DFT results

According to Boltzmann equation in the hybrid HSE06, with P's mass set to 121.8, monoclinic CdSnSbP (Cc, monoclinic) (temperature: 300, mass of: P, mass: 121.8) has a HSE06 Boltzmann-transport mean phonon thermal conductivity at 300 K with mass substitution on one element of 7.00 W/m-K, a maximum directional κ_lat at T = 300 K from the phonon BTE with HSE06 force constants and an artificial mass for one element of 7.57 W/m-K, a phonon thermal conductivity κph in the lowest-κ direction at 300 K, from the Boltzmann equation with the HSE06 hybrid functional and a modified mass for one element of 6.56 W/m-K, a lattice thermal conductivity anisotropy ratio κ_max/κ_min at 300 K (BTE, HSE06, one element's mass changed) of 1.15, an average isotopically pure lattice thermal conductivity at 300 K (BTE, HSE06, atomic mass of one element changed) of 7.07 W/m-K and an average fractional linewidth Γ/ω at T = 300 K from the HSE06 phonon BTE with a fictitious mass for one atomic species of 1.20 %.
At the HSE06 level, monoclinic GaAl2N3 (Cm, monoclinic) shows a phonon thermal conductivity in the direction of highest conductivity at 300 K from HSE06 Boltzmann transport calculations of 155.13 W/m-K.
According to r2SCAN, orthorhombic RhSb (Pnma, orthorhombic) has a theoretical band gap of 0.00 eV.
According to r2SCAN+rVV10, tetragonal KAlF4 (P4/mbm, tetragonal) has a ρ of 3.09 g/cm3, an energy above the convex hull of competing phases of -2 meV atom⁻¹ and an energy of cohesion of 5.05 eV/atom.